DFT results

- BaBiO2Cl (space group Cmcm, no. 63), (100) slab, 11.6 Å slab: r2SCAN meta-GGA EA 3.9 eV
- SnGeSb4Se8 (space group C2/m, no. 12), ultrathin sheet, thickness of 2 layers: r2SCAN+rVV10 EA 4.9 eV
- ZrTiS4 (space group P21/m), (010) surface, 5.5 Å film: GGA-PBEsol EA 5.6 eV
- β-GaSe, ultrathin sheet, thickness of 4 layers: HSE06@PBE EA 3.7 eV; vs lab value: GaSe (phase not stated): electron affinity = 3.35 eV
- MnNiCl4, ultrathin sheet: GGA-PBEsol EA 5.6 eV
- zinc-blende SiGe (space group F-43m, no. 216), (110) slab, 4.0 Å slab, dangling bonds saturated with H: GGA-PBEsol EA 2.9 eV
- Mg2SnZn3S3Se3 (space group P31m), (10-10) surface, 12.1 Å film: DFT-LDA EA 3.7 eV
- InGa2SbAs2 (space group P3m1, no. 156), (11-20) slab, 6.4 Å slab: HSE06 hybrid DFT EA 4.3 eV